Computed values

When H at the Σ9 (114)[1-10] symmetric tilt grain boundary in bcc W (most stable interstitial site, one solute atom per 0.85 nm²) is calculated with r2SCAN (remark: this method missed its lab check), the energy of the segregated solute minus that of the solute on an interstitial site in bulk W is -1.07 eV.